DFT results

[r2SCAN] MnPd4Au in Cmmm, 197Au Mössbauer spectrum: quadrupolar splitting for Au = -1.04 mm/s, main component Vzz of the EFG tensor at Au = -9.71 ×10²¹ V/m², asymmetry parameter of the electric field gradient at Au = 0.25
[r²SCAN+rVV10] 1L-arsenene/1L-PtO2: interfacial dipole step ΔV = -0.247 eV
[r2SCAN] Fr2CuF8 in I4/mmm: magnitude of the Cu spin magnetic moment with spin-orbit coupling = 0.52 μ_B
[r²SCAN+rVV10 shifted to the HSE06 gap] C18H10O4 in P-1: real part of the complex refractive index at 589 nm = 3.10
[r2SCAN] BaRuV2O8 in C2/m: effective electron mass in the b direction = 1.1 m0, electron effective mass along a = 1.6 m0
[r²SCAN + SOC] Ba2Sc2O5 in P4/mmm: Seebeck tensor component Saa at 900 K without doping = -304 uV/K, intrinsic c-axis thermopower at 900 K = -1161 uV/K
[r²SCAN+rVV10] CdBeTe2 in Cm: rms displacement of Cd along the a axis at 298 K = 0.136 Å, Cd rms displacement from equilibrium along b, ⟨u_b²⟩^(1/2), at 298 K = 0.139 Å, Cd c-axis RMS displacement at 298 K = 0.123 Å, rms displacement of Be along the a axis at 298 K = 0.113 Å, Be rms displacement from equilibrium along b, ⟨u_b²⟩^(1/2), at 298 K = 0.120 Å, Be c-axis RMS displacement at 298 K = 0.118 Å
[r2SCAN] beta-lithium phosphate in Pmn21: rms displacement of O along the a axis at 298 K = 0.085 Å, O rms displacement from equilibrium along b, ⟨u_b²⟩^(1/2), at 298 K = 0.086 Å, O c-axis RMS displacement at 298 K = 0.086 Å
[r²SCAN + SOC] FePd5Zn4 in P4/mmm: orbital magnetic moment of iron with spins along c = 0.057 μ_B, iron orbital moment m_orb for S ∥ a = 0.050 μ_B
[HSE06 + SOC] lutetium stannate (Lu2Sn2O7) in Fd-3m, hole transport: maximum power factor per unit relaxation time (PF/τ) at 300 K = 20 ×10¹⁰ W/(m K² s), maximum power factor per unit relaxation time (PF/τ) at 600 K = 40 ×10¹⁰ W/(m K² s), maximum power factor per unit relaxation time (PF/τ) at 900 K = 50 ×10¹⁰ W/(m K² s)
[r²SCAN+U] RbU(SO4)2 in P63/mmc: calculated energy band gap = 2.35 eV
[r2SCAN] Ba2MgAu6Si in R-3m, 197Au Mössbauer spectrum: quadrupolar splitting for Au = -2.26 mm/s, main component Vzz of the EFG tensor at Au = -20.8 ×10²¹ V/m², asymmetry parameter of the electric field gradient at Au = 0.40
[r²SCAN + SOC] PaV3O6 in R3: magnetocrystalline anisotropy coefficient = -0.086 MJ/m³, magnetic anisotropy energy (MAE) = -0.021 meV per magnetic atom
[r²SCAN + SOC] CrNiPt2 in P4/mmm: orbital magnetic moment of nickel with spins along c = 0.022 μ_B, nickel orbital moment m_orb for S ∥ a = 0.006 μ_B
[r²SCAN with HSE06 band edges] CaGa2O4 in Pna21, interstitial O, in the growth that favours it most: E_f(q = +2, EF = E_VBM) = 0.48 eV
[r2SCAN] Ba2PtZn7 in P-4m2: main component Vzz of the EFG tensor at Pt = 10.0 ×10²¹ V/m², asymmetry parameter of the electric field gradient at Pt = 0.00